r²SCAN+rVV10 gives a neutral N atom on Si's site in Si(110)-Cl surface (surface supercell of 1.25 nm²) (remark: this method missed its lab check; includes a rearrangement of the surface; includes the strain of a crowded layer; other bonds change too; the dopant has lost some of that site's bonds) a segregation energy from the sixth atomic layer to the top atomic layer (negative if favourable) of -0.88 eV.

rev-vdW-DF2//r²SCAN+rVV10 predicts that a neutral S atom on Ge's site in Ge(110)-H surface (surface supercell of 1.36 nm²) (remark: r2SCAN+rVV10 missed its lab check; includes a rearrangement of the surface) has a segregation energy from the sixth atomic layer to the top atomic layer (negative if favourable) of -0.86 eV, a segregation energy from the sixth atomic layer to the second atomic layer (negative if favourable) of -0.50 eV and a segregation energy from the sixth atomic layer to the third atomic layer (negative if favourable) of -0.12 eV.